N1 Pd1 Sr1 in P4/mmm, No. 123 was studied in r2SCAN+rVV10, where its volume equals 19 Å³/atom.